DFT results

LaOsGe3 (I4mm)
functional: anisotropic Eliashberg theory in r2SCAN
anisotropic Migdal–Eliashberg critical temperature Tc calculated with r²SCAN: 0.3 K

hcp Re (P63/mmc)
functional: anisotropic Eliashberg theory in r2SCAN
anisotropic Migdal–Eliashberg critical temperature Tc calculated with r²SCAN: 6.9 K
experiment: superconducting temperature 1.698 K (hcp)

ZrTi5C3 (C2/m)
functional: anisotropic Eliashberg theory in r2SCAN
anisotropic Migdal–Eliashberg critical temperature Tc calculated with r²SCAN: 0.4 K

Ge2SrTc2 (Imma)
functional: anisotropic Eliashberg theory in r2SCAN
anisotropic Migdal–Eliashberg critical temperature Tc calculated with r²SCAN: 1.4 K